Crystal; Symmetry; Theory; Result
InLuTe; P4/nmm, No. 129; r2SCAN+rVV10; average volume per atom 26.6 A^3/atom
LiNi2FeO4; I-4m2; r2SCAN+U; formation enthalpy -1.56 eV/atom